tetragonal Ca₂Ir₄ZnP₃ [P-4m2] was studied in DFT-PBEsol, where its DOS near EF (about ±0.4 eV) equals 0.397 states/eV per atom.
Copper substituting for silver in tetragonal Mg₄La₅Ag [P4/mmm] (1 in 4) was studied in DFT-PBEsol, where its DOS near EF (about ±0.4 eV) equals 1.016 states/eV per atom.
tetragonal HfTi₂ZrO [P4/mmm] was studied in DFT (LDA), where its DOS near EF (about ±0.4 eV) equals 0.957 states/eV per atom.
Within DFT-r2SCAN, a neutral nitrogen vacancy (site 2 of 3) in monoclinic Hf₆N₅ [C2/m] (33-atom cell) is found to have a DOS near EF (about ±0.4 eV) of 0.351 states/eV per atom.
Within HISS, a neutral silver-on-tellurium antisite (next to 4 Ag and 2 Sb) in monoclinic Ag₃SbTe₄ [C2/m] (24-atom cell) is found to have a DOS near EF (about ±0.4 eV) of 0.327 states/eV per atom.
Ca3Ag2Al9 [C2/m] was studied in DFT-HSE06, where its DOS near EF (about ±0.4 eV) equals 0.202 states/eV per atom.
MoAs [P3m1] was studied in r2SCAN+D3(BJ), where its DOS near EF (about ±0.4 eV) equals 0.440 states/eV per atom.
Within r2SCAN+rVV10, a neutral zirconium-on-hafnium antisite in triclinic Hf₂Zr₂C₃ [P-1] (28-atom cell) is found to have a DOS near EF (about ±0.4 eV) of 0.315 states/eV per atom.
A neutral gadolinium vacancy in cubic Mg₃Gd [Fm-3m] (32-atom cell) was studied in DFT-PBEsol (remark: not the ground state), where its DOS near EF (about ±0.4 eV) equals 1.284 states/eV per atom, its spin polarisation in the vicinity of the Fermi level equals -60.14 %, its net spin magnetic moment per cell equals 50.18 μB and its maximum atom-resolved spin moment equals 7.085 μB.
A neutral lithium vacancy (next to 4 Li and 4 Tl) in cubic Li₃Tl [Fm-3m] (32-atom cell) was studied in DFT-r2SCAN, where its DOS near EF (about ±0.4 eV) equals 0.371 states/eV per atom.
A neutral Li interstitial in LiSnS2 [R-3m] (28-atom cell) was studied in rev-vdW-DF2 (remark: doubtful: the cells may differ in a second way, such as a distortion that only some of them made, so their differences needn't come from the stated change), where its DOS near EF (about ±0.4 eV) equals 0.184 states/eV per atom.
Lithium substituting for iron in tetragonal FeGe₂ [I4/mcm] (1 in 8) was studied in DFT-r2SCAN, where its DOS near EF (about ±0.4 eV) equals 0.385 states/eV per atom, its spin polarisation in the vicinity of the Fermi level equals -7.00 %, its net spin magnetic moment per cell equals 10.45 μB and its maximum atom-resolved spin moment equals 2.258 μB.